Computed values

compound & space group & system & functional & remark & result \\
\hline
α-quartz silicon dioxide & P3$_{2}$21 & vacancy–Hf complex ($\mathrm{Va_{O}}$–$\mathrm{Hf_{Si}}$), total magnetic moment 0 μB for q = +2 and 1 μB for q = +1, metastable configuration at q = +2 & HISS & one charge is never the lowest (negative U); such values missed their lab check & E$_{em}$^vert (e⁻ capture, initial q = +2) 3.07 eV; vertical photoionisation energy for hole release from charge state +2 5.90 eV \\
oxidation of the Ge–Si bond in the SiGe cluster model Ge(SiH$_{3}$)(OH)$_{2}$-SiH$_{3}$ by HO$_{2}$⁻ in water & - & 1 further explicit water, etchant at 1 mol/L, multistep oxidation & ωB97M-V/SMD//B3LYP-D4 & this method missed its lab check; no saddle was found, so a constrained structure stands in for it; with so few waters the separated reactants lie too high, so the etchant seems too reactive & Gibbs free energy change ΔG on going from the separated reactants to the second TS (Ge–Si scission) at 25 °C -11.3 kJ mol⁻¹ \\
amorphous Ga$_{2}$O$_{3}$ (a-Ga$_{2}$O$_{3}$) & - & Ga atom (bonded to 4 O at 1.86 to 1.88 Å), pristine, quenched model 4 & LAK on r2SCAN geometries & such values missed their lab check; a learned potential made the glass & nuclear quadrupole coupling constant C_Q of ⁷¹Ga -19.5 MHz \\
amorphous InGaZnO$_{4}$ (a-InGaZnO$_{4}$) & - & In atom (bonded to 5 O; 3.45 Å from the defect) at an O vacancy (charge 0; the missing O was bonded to 1 In, 1 Ga and 1 Zn; nearest metals In at 1.6 Å, Ga at 1.6 Å, Zn at 2.7 Å, Zn at 3.1 Å and Ga at 3.4 Å) & HSE06 on r2SCAN geometries & such values missed their lab check, which had only other elements; a learned potential made the glass & ¹¹⁵In quadrupolar coupling constant C_Q 124 MHz \\
C$_{2}$H$_{6}$* → C$_{2}$H$_{5}$* + H* on Ni(111) & - & - & rev-vdW-DF2 & not checked against measurements & reaction energy for separately adsorbed reactants and products 0.05 eV \\
gaseous TeCl(OMe) & - & name: chloro(methoxo)tellurium & ωB97X-D3(BJ) & - & Hirshfeld charge on Te 0.30 e; Hirshfeld charge on Cl -0.16 e; charge on the MeO ligand from Hirshfeld population analysis -0.15 e \\
single Mo adatom on the Cu(111) surface whose outermost layer is one-quarter Ti & - & - & r2SCAN+rVV10 & this method missed its lab check on metal adatoms; the added element's arrangement is assumed & E$_{ad}$, free-atom reference (negative for exothermic adsorption) -2.758 eV \\
tetragonal polymorph of ZrO$_{2}$ (P42/nmc) with cerium replacing 25% of the host cations & - & stress-free, Zr$_{24}$Ce$_{8}$O$_{64}$ SQS supercell, one configuration & r2SCAN & the same calculation in r2SCAN+rVV10 missed its lab check & one third of the trace of the static dielectric tensor at fixed strain 51.1; minimum principal value of the static relative permittivity tensor at fixed strain 23.7; intermediate principal value of the clamped static dielectric tensor 59.2; ε$_{max}$^S (static, largest principal value) 70.4 \\